Simulation summary

Compound; Symmetry; Case; Method; Remark; E_rel (reference: P3m1 ordering, 14% unlike pairs) [meV/atom]
NbMoSiC3; P3m1, trigonal; ordered P3m1 structure with 21% unlike-atom pairs; PET-OMat-S (machine-learned potential); doubtful: a label or description may not fit the structure that was computed; -12.42